{"compound": "indium zinc oxide (amorphous, 5 In per 1 Zn)", "system": "O atom (bonded to 3 In and 1 Zn; 2.61 Å from the defect) at an O vacancy holding one H (charge +1; as H on metal; the missing O was bonded to 4 In; nearest metals In at 2.2 Å, In at 2.3 Å, In at 2.5 Å, In at 2.7 Å and Zn at 2.9 Å)", "method": "r2SCAN", "remark": "such values missed their lab check; a learned potential made the glass", "¹⁷O quadrupole coupling constant (C_Q) [MHz]": -1.42, "EFG asymmetry parameter η": 0.63}
{"compound": "bare wurtzite ZnO(10-10)", "system": "N atom (in C2H6N; bonded to 2 C, and to 2 Zn of the surface) of the adsorbed product of the step SiMe3(NMe2) → SiMe3* + NMe2*, coverage 0.75 per nm²", "method": "HSE06 ΔSCF on r2SCAN+rVV10 geometries", "remark": "its lab check passed, but had no case like this; the product may have lower forms", "EB(N 1s) (adsorbate-free surface E_vac = 0, calibrated to one experimental line) [eV]": 403.09}